C incorporated on the Si sublattice at the NiSi2/3C-SiC coincidence interface (both crystals (111)-oriented and Si-terminated), 1.13 nm² of interface per solute atom, surface cell ratio 9:13, relative rotation 13.9°, residual SiC strain 2.9% / 2.9% by RPBE (remark: the same calculation in r2SCAN missed its lab check; an idealized interface, with no sites tried inside the SiC; the conductor would break within itself first; includes a transfer of charge that parted faces wouldn't have) → Rice-Wang change in the work of separation per solute atom (negative if embrittling) (solute on the SiC fracture surface) -0.34 eV
Mn_Si at the (211) twin boundary in C11b MoSi2, Γ = 1/0.85 atoms/nm² by r2SCAN meta-GGA (remark: not checked against measurements) → Rice-Wang change in the work of separation per solute atom (negative if embrittling) (solute at its most stable site on either fracture surface) 0.54 eV, change in the work of separation per area (solute at its most stable site on either fracture surface) 0.10 J/m², free-surface segregation energy from a substitutional site in bulk MoSi2 (negative if bound) (solute at its most stable site on either fracture surface) -0.90 eV
Nb impurity at the coincidence-matched Cu(111)/Ta(110) (bcc) heterointerface, 1 solute per 0.78 nm², 14:10 surface unit cell match, twist angle 10.2°, Ta strain 3.1% and -2.7% by r2SCAN meta-GGA (remark: this method missed its lab check; an idealized interface, with no sites tried inside the Ta; the conductor would break within itself first) → Rice-Wang change in the work of separation per solute atom (negative if embrittling) (solute on the Ta fracture surface) 0.75 eV, change in the work of separation per area (solute on the Ta fracture surface) 0.16 J/m²
F at the coincidence interface of Cu(111) with Ta-terminated trigonal Ta2N(0001), one solute atom per 0.72 nm², matched at 13:9 surface cells, rotated by 13.9°, Ta2N strained by -1.2% and -1.2% by r2SCAN meta-GGA (remark: this method missed its lab check; an idealized interface, with no sites tried inside the Ta2N; the conductor would break within itself first) → Rice-Wang change in the work of separation per solute atom (negative if embrittling) (solute on the Cu fracture surface) -1.26 eV, change in the work of separation per area (solute on the Cu fracture surface) -0.28 J/m²
interfacial Mn at coincident Rh(111)/TiN(001), 1.00 nm² of interface per solute atom, surface cell ratio 16:11, relative rotation 4.3°, residual TiN strain 2.4% / -0.8% by GGA-PBEsol (remark: the same calculation in r2SCAN missed its lab check; an idealized interface, with no sites tried inside the TiN) → Rice-Wang change in the work of separation per solute atom (negative if embrittling) (solute on the TiN fracture surface) 3.25 eV
Σ3 [1-10](111) symmetric tilt grain boundary in NiAl of CsCl type, doped with O on an interstitial site, Γ = 1/0.57 atoms/nm² by GGA-PBEsol (remark: not checked against measurements; the fracture surfaces are metastable) → Rice-Wang change in the work of separation per solute atom (negative if embrittling) (solute left where the cleavage finds it) -1.10 eV
W dopant at the fcc-Cu Σ27[1-10](115) STGB, Γ = 1/1.00 atoms/nm² by GGA-PBEsol (remark: only its sign in r2SCAN was checked against measurements) → Rice-Wang change in the work of separation per solute atom (negative if embrittling) (solute at its most stable site on either fracture surface) 0.19 eV
In at the Rh/β-Si3N4 coincidence phase boundary, (111) plane of Rh against (0001) plane of β-Si3N4, 1.56 nm² of interface per solute atom, surface cell ratio 25:3, relative rotation 30°, residual Si3N4 strain 2% / 2% by GGA-PBEsol (remark: the same calculation in r2SCAN missed its lab check; an idealized interface, with no sites tried inside the Si3N4; the fracture surfaces are metastable) → Rice-Wang change in the work of separation per solute atom (negative if embrittling) (solute on the Rh fracture surface) -0.66 eV
Al substituting for Si at the coincidence interface of tetragonal MoSi2(110) with O-terminated α-quartz SiO2(0001), one solute atom per 1.59 nm², matched at 9:7 surface cells, rotated by 19°, SiO2 strained by 4.4% and 4% by r2SCAN meta-GGA (remark: this method missed its lab check; an idealized interface, with no sites tried inside the SiO2; the partner has distorted; the conductor would break within itself first; the fracture surfaces are metastable; the bare oxygen-rich face may have a lower form) → Rice-Wang change in the work of separation per solute atom (negative if embrittling) (solute on the MoSi2 fracture surface) 0.62 eV, change in the work of separation per area (solute on the MoSi2 fracture surface) 0.06 J/m²
Zr at the Σ5 (310)[001] symmetric tilt grain boundary in fcc Rh, one solute atom per 0.91 nm² by r2SCAN meta-GGA (remark: only its sign was checked against measurements) → Rice-Wang change in the work of separation per solute atom (negative if embrittling) (solute at its most stable site on either fracture surface) 0.40 eV, change in the work of separation per area (solute at its most stable site on either fracture surface) 0.07 J/m²
hydrogen solute at the Σ9 (221)[1-10] coincidence-site-lattice symmetric tilt boundary in bcc tungsten, Γ = 1/0.90 atoms/nm² by r2SCAN meta-GGA (remark: only its sign was checked against measurements) → Rice-Wang change in the work of separation per solute atom (negative if embrittling) (solute left where the cleavage finds it) -0.68 eV, change in the work of separation per area (solute left where the cleavage finds it) -0.12 J/m²
In at the Rh(111)/α-Al2O3(0001) coincidence interface with Al-terminated α-Al2O3, 0.75 nm² of interface per solute atom, surface cell ratio 3:1, relative rotation 30°, residual Al2O3 strain -2.2% / -2.2% by r2SCAN meta-GGA (remark: this method missed its lab check; an idealized interface, with no sites tried inside the Al2O3; the cell's two interfaces act on each other across the thin layer; a lower structure may exist; a lower, rearranged form isn't counted; the host has moments that may be an artifact) → Rice-Wang change in the work of separation per solute atom (negative if embrittling) (solute on the Rh fracture surface) -1.06 eV, change in the work of separation per area (solute on the Rh fracture surface) -0.23 J/m²
θ-CuAl2(001) (Al-terminated)/WC-type TaN(0001) (N-terminated) CSL interface with S in place of Cu, 1.08 nm² of interface per solute atom, surface cell ratio 3:15, relative rotation 15°, residual TaN strain 0.1% / -3.7% by RPBE (remark: the same calculation in r2SCAN missed its lab check; an idealized interface, with no sites tried inside the TaN; the conductor would break within itself first; the fracture surfaces are metastable) → Rice-Wang change in the work of separation per solute atom (negative if embrittling) (solute on the CuAl2 fracture surface) -0.99 eV
Co occupying Al sites at the coincidence-lattice interface of RuAl(110) against Ta-terminated TaN(0001) (WC structure), 1.51 nm² of interface per solute atom, surface cell ratio 6:10, relative rotation 24.7°, residual TaN strain 1.6% / -0.5% by RPBE (remark: the same calculation in r2SCAN missed its lab check; an idealized interface, with no sites tried inside the TaN; the conductor would break within itself first) → Rice-Wang change in the work of separation per solute atom (negative if embrittling) (solute on the TaN fracture surface) 1.51 eV
Cl at the Σ5 (210)[001] symmetric tilt grain boundary in fcc Au, one solute atom per 0.76 nm² by RPBE (remark: only its sign in r2SCAN was checked against measurements) → Rice-Wang change in the work of separation per solute atom (negative if embrittling) (solute left where the cleavage finds it) -1.28 eV
Ag at the Σ7 (0001) twist boundary in hexagonal close-packed Ru, Γ = 1/1.33 atoms/nm² by RPBE (remark: only its sign in r2SCAN was checked against measurements) → Rice-Wang change in the work of separation per solute atom (negative if embrittling) (solute at its most stable site on either fracture surface) -1.39 eV
Mg at the coincidence-site interface formed by Ru(0001) and wurtzite-type AlN(000-1) with N termination, 0.76 nm² of interface per solute atom, surface cell ratio 4:3, relative rotation 30°, residual AlN strain 0.5% / 0.5% by RPBE (remark: the same calculation in r2SCAN missed its lab check; an idealized interface, with no sites tried inside the AlN) → Rice-Wang change in the work of separation per solute atom (negative if embrittling) (solute on the Ru fracture surface) 0.05 eV
interstitial F at the coincidence interface of C54 TiSi2(001) with N-terminated wurtzite AlN(000-1), one solute atom per 0.79 nm², matched at 4:9 surface cells, rotated by 0.1°, AlN strained by 2.5% and 1.9%, with a the shortest axis and c the longest by RPBE (remark: the same calculation in r2SCAN missed its lab check; an idealized interface, with no sites tried inside the AlN; the fracture surfaces are metastable; a lower, rearranged form on a fracture surface isn't counted; the conductor would break within itself first; includes a transfer of charge that parted faces wouldn't have) → Rice-Wang change in the work of separation per solute atom (negative if embrittling) (solute on the AlN fracture surface) 0.79 eV
C substituting for Si at the coincidence interface of Si-terminated CoSi2(111) with two sheets of graphene, one solute atom per 1.10 nm², matched at 3:7 surface cells, rotated by 10.9°, graphene strained by 0.1% and 0.1% by RPBE+D4 (remark: the same calculation in r2SCAN missed its lab check; an idealized interface, with no sites tried inside the graphene) → Rice-Wang change in the work of separation per solute atom (negative if embrittling) (solute on the CoSi2 fracture surface) -0.01 eV
Cu substitution for Al at the coincidence-lattice interface between RuAl(110) and O-terminated α-quartz SiO2(0001), 1.26 nm² of interface per solute atom, surface cell ratio 10:6, relative rotation 0°, residual SiO2 strain 1.1% / -1% by RPBE (remark: the same calculation in r2SCAN missed its lab check; an idealized interface, with no sites tried inside the SiO2; the partner has distorted; the host has moments that may be an artifact; the interface was relaxed in a higher electronic state; the conductor would break within itself first; the fracture surfaces are metastable; the bare oxygen-rich face may have a lower form) → Rice-Wang change in the work of separation per solute atom (negative if embrittling) (solute on the RuAl fracture surface) -0.67 eV
Ti substituting for Ru at the Σ7 (321)[-111] symmetric tilt grain boundary in CsCl-type RuAl, one solute atom per 1.00 nm² by RPBE (remark: not checked against measurements) → Rice-Wang change in the work of separation per solute atom (negative if embrittling) (solute left where the cleavage finds it) 0.02 eV
Ca at a Σ = 5 (001) twist boundary in bcc Mo, Γ = 1/0.99 atoms/nm² by RPBE (remark: only its sign in r2SCAN was checked against measurements) → Rice-Wang change in the work of separation per solute atom (negative if embrittling) (solute left where the cleavage finds it) -2.71 eV
Si on the Hf sublattice at the (110) twin boundary of monoclinic HfO2, charge state q = 0, one solute per 1.15 nm² of boundary by r2SCAN meta-GGA (remark: not checked against measurements; the cut leaves faces that lie above the crystal's plain ones) → Rice-Wang change in the work of separation per solute atom (negative if embrittling) (solute at its most stable site on either fracture surface) -0.95 eV, change in the work of separation per area (solute at its most stable site on either fracture surface) -0.13 J/m², free-surface segregation energy from a substitutional site in bulk HfO2 (negative if bound) (solute at its most stable site on either fracture surface) -2.16 eV
B_i at the CoSi2(111)/3C-SiC(111) CSL interface (both surfaces Si-terminated), 1.10 nm² of interface per solute atom, surface cell ratio 9:13, relative rotation 13.9°, residual SiC strain 1.5% / 1.5% by RPBE (remark: the same calculation in r2SCAN missed its lab check; an idealized interface, with no sites tried inside the SiC; it's nearly two separate defects in one place; on the faces it's nearly two separate defects) → Rice-Wang change in the work of separation per solute atom (negative if embrittling) (solute on the CoSi2 fracture surface) 0.50 eV